r2SCAN predicts that La(HCO2)3 (R3m, #160) has a powder SHG coefficient of 1.55 pm/V, a largest nonlinear optical coefficient d with fundamental and second harmonic polarised in the same direction of 2.18 pm/V and a Miller δ of 0.223 pm/V.